Calculated properties

Na2Co2TeO6 (C2/m) was studied in r2SCAN (remark: doubtful: the cells may differ in a second way, such as a distortion that only some of them made, so their differences needn't come from the stated change), where its volume equals 11.7 Å³/atom.
Within PBEsol, Bi2CaO6 (P-31m) (+0.5% equibiaxial strain in (10-10)) is found to have a volume of 14.8 Å³/atom.
Within PBEsol, Ni2RhNb (P4/mmm) is found to have a volume of 12.7 Å³/atom.
Au4V (C2/m) (+1% equibiaxial strain in (100)) was studied in r2SCAN, where its volume equals 17.1 Å³/atom.
AlIn4N3As2 (Cm) ([010] axis strained uniaxially by -1%) was studied in PBEsol, where its volume equals 18.3 Å³/atom.
CdGeBi2 (I-42d) was studied in MACE-MPA-0 (machine-learned potential), where its volume equals 35.7 Å³/atom.
Bi2RuO6 (C2/m) (-0.8% equibiaxial strain in (100)) was studied in r2SCAN, where its volume equals 13.1 Å³/atom.
Within PBEsol, Re3Si (Fm-3m) is found to have a volume of 13.9 Å³/atom.
TaHf5 (P-62m) was studied in r2SCAN, where its volume equals 21.6 Å³/atom.
Within SevenNet-0 (machine-learned potential), TiWO5 (C2/c) is found to have a volume of 15.3 Å³/atom.
AlRuMg2 (P63/mmc) was studied in r2SCAN, where its volume equals 17.5 Å³/atom.
Within r²SCANh, V2CaSrO7 (C2) is found to have a volume of 15.4 Å³/atom.